Computed values

| Formula | Symmetry | System | Method | Result |
|---|---|---|---|---|
| LuNb2O8Sc | Cm, no. 8 | lattice parameters set to LuAlNb2O8 values | TPSSh | calculated minimum direct energy gap 4.837 eV |
| CaPbTe2 | R-3m | - | GW (G0W0@PBE) | calculated minimum direct energy gap 2.097 eV |
| Ge2NbO8Y | I-4, no. 82 | lattice parameters set to ScGe2NbO8 values | mBJ | calculated minimum direct energy gap 3.919 eV |
| O3PdTe | P21/m, no. 11 | -0.5% (001) biaxial strain | DD-r²SCANH | calculated minimum direct energy gap 2.605 eV |
| HfSeTe | P3m1, no. 156 | +2% (0001) biaxial strain | SCAN+rVV10 | calculated minimum direct energy gap 0.944 eV |
| CaS4Sr3 | P4/mmm, no. 123 | - | vdW-DF-cx | calculated minimum direct energy gap 2.412 eV |
| HgMg2Te5Zn2 | R3m, no. 160 | shear strain of +2.25% between the [0001] and [11-20] directions | HSE06 hybrid DFT | calculated minimum direct energy gap 1.426 eV; total energy per atom referenced to zero strain 0.721 meV atom⁻¹; shear stress 0.319 GPa |
| FrScTe2 | P63/mmc, no. 194 | - | SG4 | calculated minimum direct energy gap 1.051 eV |